Computed values

Compound  System  Functional  Remark  ⁶⁹Ga isotropic hyperfine coupling [MHz]  Ga-69 dipolar hyperfine constant A_dip (A∥ = A_iso + 2A_dip) [MHz]
gallium nitride (GaN)  S_{N}-Fe_{Ga} pair, charge +1, spin 5/2, about C3v symmetry, nucleus: Ga with 4 N at 1.94 to 1.96 Å, 3.23 Å from the atom with the most spin, mean of 6 alike  DD-PBE0 on HSE06 geometries  the isotropic part lacks core polarization  8.14  1.19